DFT results

When a free-standing 1.42 nm thick (111) film of Al3Sc in Pm-3m (6 atomic layers, 300 K, current along [1-21]) is calculated with RPBE on rescaled r2SCAN geometries (remark: not checked against measurements), the ballistic electrical conductance per unit transverse length is 6.70 G₀/nm, the G<sub>ballistic</sub>/A is 0.362 ×10¹⁵ S/m², the Sharvin conductance per unit area relative to the bulk value is 0.651 and the CRTA conductivity divided by the bulk value at identical τ is 0.387.
We ran rev-vdW-DF2//r2SCAN+rVV10 on the etch step (*N)2(*NH)SnF + HF(g) → (*N)2SnF2···*NH2 (HF adding across the Sn-N back bond (to *NH); Sn in place of the reacting Si atom) on β-Si<sub>3</sub>N<sub>4</sub>(0001) with surface group densities of 6.0 nm⁻² for NH<sub>2</sub> and 6.0 nm⁻² for NH (1.50 nm² cell) (remark: r2SCAN+rVV10 missed its lab check on barriers; the saddle may be that of another motion) and found that its reaction barrier measured from the adsorbed initial state is 0.71 eV, its E<sub>TS</sub> (relative to separated reactants) is -0.03 eV and its reverse barrier is 1.08 eV.
We ran RPBE//rev-vdW-DF2 on the reaction HCl* → Cl* + H* on Rh(111) precovered with 6.0 I per nm² (1.01 nm² cell) and found that its reverse activation barrier from the separately adsorbed products is 0.66 eV.
We ran rev-vdW-DF2 on SiF adsorbed on the Mo (111) facet (remark: some starts fell apart, so it may be short-lived) and found that its sum of net atomic Bader charges over the adsorbate is -0.50 e, its work function shift on adsorption at 1 adsorbate per 1.2 nm² is 0.38 eV and its highest-frequency harmonic mode of the adsorbate is 753 cm-1.
When the intermediate in the aqueous cleavage of the Ge-Ge bond of GeH(GeH3)(SiH3)-GeH3 (a cluster model of SiGe) by OH⁻ (3 further explicit waters, etchant at 1 mol/L, direct path with no adduct; at this point: with the bond broken and a new group on the center) is calculated with B3LYP-D4/C-PCM, the Ge–Ge distance to the leaving group is 4.206 angstrom, the Ge–O bond distance (new bond) is 1.848 angstrom and the entering group–reaction centre–leaving group bond angle is 50 degrees.
When the etch step (*Ge)(*GeH)2GeH + H2O(g) → (*Ge)(*GeH)2Ge(OH) + H2(g) (H2O replacing H) on slab of Ge(110) whose top-layer atoms are each capped with one H (1.36 nm² cell) is calculated with HSE06-D3(BJ)//r2SCAN+rVV10 with a ωB97M-V cluster correction (remark: not checked against measurements), the E<sub>ads</sub> = E(surface + reactant) − E(surface) − E(reactant) is -0.12 eV, the ΔE (separated reactants → separated products) is 0.03 eV, the ΔE (separated reactants → adsorbed products) is -0.02 eV and the desorption energy of the gas-phase product is 0.06 eV.
We ran rev-vdW-DF2 on SiH<sub>2</sub>OC(CH<sub>3</sub>)(CHC(CH<sub>3</sub>)(O))* → acac* + SiH<sub>2</sub>* on the Si-terminated NiSi<sub>2</sub>(111) surface (acac: acetylacetonate) (remark: not checked against measurements) and found that its reaction energy E<sub>rxn</sub>, non-interacting separate adsorbates is 0.63 eV.
When the gas-phase reaction Hf(tBu)Cl3 → HfCl3 + tBu is calculated with ωB97M-V//PBE0-D3(BJ) (remark: not checked against measurements), the ΔH<sub>diss</sub>(298 K) of the bond is 278.8 kJ mol⁻¹, the Gibbs free energy change of the reaction at 298 K and 1 bar is 222 kJ mol⁻¹, the Gibbs free energy change of the reaction at 500 K and 1 bar is 183 kJ mol⁻¹ and the Gibbs free energy change of the reaction at 700 K and 1 bar is 144 kJ mol⁻¹.